* reaction Cu(Me-amd)* → Cu* + Me-amd* on Al-terminated θ-CuAl2(001), Me-amd: N,N'-dimethylacetamidinate: RPBE//rev-vdW-DF2 (remark: the saddle has no imaginary mode on a rigid slab) ETS − EIS, with the adsorbed reactant as initial state 0.42 eV, ETS − E(gas-phase reactant) -2.99 eV
* the reaction SiH3Cl* → SiH3* + Cl* on Si-terminated tetragonal MoSi2(112) precovered with 3.6 (Cp) per nm², 1.65 nm² cell: RPBE//rev-vdW-DF2 (remark: the barrier may be too high, as the path starts above the reactants' lowest state; the layer rearranges into a higher form than its reference, and a lower one may exist; the search may have missed a lower arrangement of the layer; the reactant is unbound in this method, so this means little) ETS − EIS, with the adsorbed reactant as initial state 1.87 eV
* surface CoH(PF3)4 splitting into CoH(PF3)3 and PF3, all adsorbed, on Co/Si-terminated CoSi(100) precovered with 2.6 PF3 per nm², periodic surface cell of 1.56 square nanometres: r2SCAN+rVV10//rev-vdW-DF2 (remark: the same calculation in rev-vdW-DF2 missed its lab check on clean surfaces' barriers; the energy of spin polarization is rev-vdW-DF2's; an earlier saddle may be higher; the slab's lower magnetic state isn't used) ETS − EIS, with the adsorbed reactant as initial state 0.05 eV
* SiH2Cl2* → SiHCl2* + H* step on Si-terminated NbSi2(10-12) at a N(CH3)2 precoverage of 3.9 nm⁻², periodic surface cell of 1.53 square nanometres: RPBE//rev-vdW-DF2 (remark: an adsorbed state may be short-lived; it may split as it lands; the surface itself rearranges; the layer rearranges into a higher form than its reference, and a lower one may exist; getting through the layer probably has a higher barrier; the reactant is unbound in this method, so this means little) ETS − EIS, with the adsorbed reactant as initial state 1.01 eV
* SiCl2F* → SiCl2* + F* on Si/Ti-terminated Ti5Si3(0001): r2SCAN+rVV10//rev-vdW-DF2 (remark: the same calculation in rev-vdW-DF2 missed its lab check; run without spin, with rev-vdW-DF2's change with spin added; the program warned about an electronic state; the barrier may be too low, as DFT didn't follow the whole path) ETS − EIS, with the adsorbed reactant as initial state 0.86 eV
* the reaction CH3C(CH2)NC(CH2)NCH(CH2)CH2* → CH2CH(CH2)NC(CH2)NC(CH2)CH2* + H* on Ni/Si-terminated NiSi(010) (axes b < a < c): optB88-vdW//rev-vdW-DF2 (remark: the same calculation in rev-vdW-DF2 missed its lab check) ETS − EIS, with the adsorbed reactant as initial state 0.75 eV
* MoOCl3* dissociation to MoCl3* + O* on Al/Mo(110) with 14.3 Al atoms/nm², periodic surface cell of 1.12 square nanometres: r2SCAN+rVV10//rev-vdW-DF2 (remark: the same calculation in rev-vdW-DF2 missed its lab check on clean surfaces' barriers; it may split as it lands; further bonds break past the saddle) ETS − EIS, with the adsorbed reactant as initial state 0.23 eV
* surface step CpAlCl2(a) → CpAlCl(a) + Cl(a) on a CoAl(110) slab terminated by both Al and Co: r2SCAN+rVV10//rev-vdW-DF2 (remark: the same calculation in rev-vdW-DF2 missed its lab check; an adsorbate's ring lies on the surface, and has nearly left its metal; the slab's lower magnetic state isn't used) ETS − EIS, with the adsorbed reactant as initial state 0.06 eV
* elementary step Ru(acac)2(CO)2* → Ru(CH3C(O)CHC(CH2)O)(acac)(CO)2* + H* on Ru(0001) with 13.2 Al nm⁻² preadsorbed, 1.59 nm² cell, acac: acetylacetonate: optB88-vdW//rev-vdW-DF2 (remark: the same calculation in rev-vdW-DF2 missed its lab check on clean surfaces' barriers; the surface itself rearranges; the search may have missed a lower arrangement of the layer) ETS − EIS, with the adsorbed reactant as initial state 1.46 eV
* reaction C2H4* → 2 CH2* on Si-terminated PtSi(011) (axes b < a < c) precovered with 15.8 Si per nm², periodic surface cell of 1.58 square nanometres: rev-vdW-DF2 (remark: this method missed its lab check on clean surfaces' barriers; the surface itself rearranges; the layer rearranges into a higher form than its reference, and a lower one may exist; the barrier may be too high, as the path starts above the reactants' lowest state; the search may have missed a lower arrangement of the layer) ETS − EIS, with the adsorbed reactant as initial state 2.39 eV
* N2H4* → 2 NH2* on Cp-precovered Rh(111) (1.3 Cp/nm²), periodic surface cell of 1.57 square nanometres: RPBE//rev-vdW-DF2 ETS − EIS, with the adsorbed reactant as initial state 0.29 eV, activation barrier for the back reaction starting from separately adsorbed products 1.59 eV
* the reaction SiH3N(CH3)2* → SiH2N(CH3)2* + H* on Si-terminated CoSi2(111) precovered with 9.0 Cl per nm², 1.12 nm² cell: optB88-vdW//rev-vdW-DF2 (remark: the same calculation in rev-vdW-DF2 missed its lab check on clean surfaces' barriers; the surface itself rearranges; the layer rearranges into a higher form than its reference, and a lower one may exist; may include a further rebuilding of the surface) ETS − EIS, with the adsorbed reactant as initial state 1.08 eV, ETS − E(gas-phase reactant) 0.53 eV
* dissociation of adsorbed Al(C2H5)2F into adsorbed Al(C2H5)F and C2H5 on the Al-terminated (110) surface of D0₂₃ ZrAl3: rev-vdW-DF2 (remark: this method missed its lab check) ETS − EIS, with the adsorbed reactant as initial state 0.00 eV, ETS − E(gas-phase reactant) -1.69 eV
* reaction Zn(C2H5)2* → Zn(C2H5)* + C2H5* on Ir(111) precovered with 2.5 Me-amd per nm², 1.61 nm² cell, Me-amd: N,N'-dimethylacetamidinate: r2SCAN+rVV10//rev-vdW-DF2 (remark: the same calculation in rev-vdW-DF2 missed its lab check on clean surfaces' barriers; an adsorbed state may be short-lived; the saddle is mainly another motion than the bond's breaking) ETS − EIS, with the adsorbed reactant as initial state 0.04 eV
* the reaction Hf(N(CH3)2)4(NH3)* → Hf(N(CH3)2)4* + NH3* on Hf/N-terminated HfN(100): r2SCAN+rVV10//rev-vdW-DF2 (remark: the same calculation in rev-vdW-DF2 missed its lab check) ETS − EIS, with the adsorbed reactant as initial state 0.41 eV
* the reaction SiH3Cl* → SiH2Cl* + H* on Si-terminated Mo3Si(110) precovered with 8.9 Cl per nm², 1.35 nm² cell: rev-vdW-DF2 (remark: this method missed its lab check on clean surfaces' barriers; the saddle has no imaginary mode on a rigid slab; the layer rearranges into a higher form than its reference, and a lower one may exist; DFT didn't follow the whole path) ETS − EIS, with the adsorbed reactant as initial state 1.10 eV, activation barrier for the back reaction starting from separately adsorbed products 0.42 eV, ETS − E(gas-phase reactant) 0.87 eV